With DFT (r2SCAN), we obtain for Ti3N2S (#194) an orbital-resolved DOS at EF for Ti 3d (eV⁻¹ per Ti atom) of 0.56, an orbital-resolved DOS at EF for N 2p (eV⁻¹ per N atom) of 0.074 and an orbital-resolved DOS at EF for S 3p (eV⁻¹ per S atom) of 0.070.
With DFT (r2SCAN), we obtain for CaAuAs (#194) a real part of the dielectric constant at a wavelength of 633 nm of 21 and an imaginary dielectric function ε2(633 nm) of 19.
With DFT (r2SCAN), we obtain for Mg3RhGa3 (#12) a DOS at EF of 0.34 per eV per atom.
With r²SCAN+U, we obtain for BaGdNiFeO5 (P4mm) a number of electrons in occupied 3d states per Ni atom of 8.2, a centre of gravity of the occupied Ni 3d states with respect to the top of the valence band of -3.33 eV, a number of electrons in occupied 3d states per Fe atom of 5.7, a centre of gravity of the occupied Fe 3d states with respect to the top of the valence band of -6.32 eV, a number of electrons in occupied 2p states per O atom of 5.1 and a centre of gravity of the occupied O 2p states with respect to the top of the valence band of -3.18 eV.
With r²SCAN+rVV10, we obtain for Th4AsSe2S (P2/m) a N(EF) with SOC of 0.59 per eV per atom.
With r²SCAN+U, we obtain for Ca2BiMnO6 (#11) an elastic constant C46 of 1.1 GPa.
Calculations on Ba2EuSbO6 (Fm-3m) with r²SCAN shifted to the HSE06 gap yield a photon energy at which the direct absorption coefficient reaches 10 μm⁻¹ of 4.00 eV, a direct absorption coefficient at 589 nm of 0.00 per μm and a photovoltaic efficiency limit of a 0.5 μm film from direct optical transitions of 0.4 %.
With DFT (r2SCAN), we obtain for Y2Mg3Ru2 (#12) an elastic constant C46 of -6.5 GPa.
With DFT (r2SCAN), we obtain for Ca2MgIn8 (P4/mmm) a Ca-site Vzz of -0.45 ×10²¹ V/m², an asymmetry parameter η of the Ca EFG tensor of 0.00, a size of the Ca NMR quadrupolar coupling CQ of 0.442 MHz, a highest Ca NQR frequency of 0.095 MHz, a Mg-site Vzz of -0.21 ×10²¹ V/m² and an asymmetry parameter η of the Mg EFG tensor of 0.00.
Calculations on Ca2PdGa (P21/m) with DFT (r2SCAN) yield a heat of formation of -0.62 eV/atom.
Calculations on Y6BiAs3S2 (C2/m) with DFT (r2SCAN) yield a R at λ = 450 nm of 32 %, a R at λ = 550 nm of 27 %, a R at λ = 633 nm of 24 % and a R at λ = 650 nm of 24 %.
Calculations on V3Al (#123) with DFT (r2SCAN) yield an interband part of Im ε(ω) at a photon energy of 3 eV of 19 and an interband part of Im ε(ω) at a photon energy of 5 eV of 8.2.
With DFT (r2SCAN), we obtain for Sr4Ru4O11 (Pm) a volume dependence of the magnetic moment, ∂ln m/∂ln V of 0.05 and a bulk modulus of elasticity of 155 GPa.
Calculations on BiGaWO6 (#163) with r²SCAN shifted to the HSE06 gap yield a photon energy at which the direct absorption coefficient reaches 1 μm⁻¹ of 3.38 eV, a calculated energy difference ΔE (absorption onset minus band gap) of 0.81 eV, a photon energy at which the direct absorption coefficient reaches 10 μm⁻¹ of 3.62 eV, a direct absorption coefficient at 589 nm of 0.00 per μm and a photovoltaic efficiency limit of a 0.5 μm film from direct optical transitions of 2.0 %.
Calculations on K2MoBr5Cl (C2) with r²SCAN+U+rVV10 yield an antiferromagnetic-to-paramagnetic transition temperature of 13 K, a T_MFA of 17 K, a Weiss constant θ of -20 K, a total magnon bandwidth W_mag of 4.8 meV, a speed of the fastest magnons of 3.9 km s⁻¹ and a spin-wave velocity along the slowest direction of 2.3 km s⁻¹.
With DFT (r2SCAN), we obtain for Ca3Ga2Ge3O12 (Ia-3d) a bulk modulus of 148 GPa. In experiments on Ca3Ga2Ge3O12 (Ia-3d), the bulk modulus is 165 GPa (garnet, single crystal, from measured elastic constants, Brillouin scattering).
With DFT (r2SCAN), we obtain for Mg3CuAg2In3 (P-62m) a maximum ρλ over the transport axes of 14.8 ×10⁻¹⁶ Ω m².
With DFT (r2SCAN), we obtain for Ge2B2O5 (P1) a pressure coefficient of the band gap dE_g/dP of -28.5 meV/GPa, a calculated V(dE_g/dV) of 1.34 eV, a calculated logarithmic volume derivative of the minimum direct bandgap of 1.72 eV and a bulk modulus of elasticity of 47.0 GPa.
With DFT (r2SCAN), we obtain for Ti4Ta2C3Sb3 (#15) a mean Bader atomic volume of titanium of 9.6 Å³, a mean Bader atomic volume of tantalum of 13.7 Å³, a mean Bader atomic volume of carbon of 13.4 Å³ and a mean Bader atomic volume of antimony of 25.5 Å³.
Calculations on RbNaMgP2O7 (#36) with r²SCAN+SOC yield a r2SCAN-calculated gap including spin-orbit effects of 4.87 eV.
With r²SCAN+U+rVV10, we obtain for MnTiF6·6H2O (#148) a number of electrons in occupied 3d states per Mn atom of 5.2, a centre of gravity of the occupied Mn 3d states with respect to the top of the valence band of -1.67 eV, a number of electrons in occupied 3d states per Ti atom of 1.7, a centre of gravity of the occupied Ti 3d states with respect to the top of the valence band of -5.96 eV, a number of electrons in occupied 2p states per O atom of 5.1 and a centre of gravity of the occupied O 2p states with respect to the top of the valence band of -5.09 eV.
Calculations on Ba7Ta2Nb4O21 (R-3m) with DFT (r2SCAN) yield a DOS at EF of 0.14 per eV per atom.
With r²SCAN+rVV10, we obtain for Rb2SnBr6 (#87) an effective mass of conduction electrons within the a–b plane of 0.37 m0 and an electron mass parallel to the c-axis of 0.36 m0.
With r²SCAN+U, we obtain for FePdF6 (#148) an elastic constant C15 of -4.9 GPa.